formula  symmetry  case  theory  remark  result
ZnY2Pd3  P4/mmm  -2% biaxial strain in the (001) plane  LAK  doubtful: the k-mesh, or the interpolation on it, may be too coarse  density of states within about 0.2 eV of the Fermi level 0.494 states/eV per atom
Sc2InAuSe4  P2/m  -  revTPSS  -  density of states within about 0.2 eV of the Fermi level 0.094 states/eV per atom
EuOBr  P4/nmm  [001] axis strained by +2.4%, remaining dimensions unchanged  r2SCAN+D3(BJ)  -  density of states within about 0.2 eV of the Fermi level 0.450 states/eV per atom; spin polarisation near the Fermi level 99.94 %; largest spin moment on one atom 5.935 μB; energy relative to the unstrained cell 0.470 meV/atom; uniaxial stress, positive in tension 0.489 GPa
Cr4BC  I422  -  LDA (VWN)  -  density of states within about 0.2 eV of the Fermi level 0.865 states/eV per atom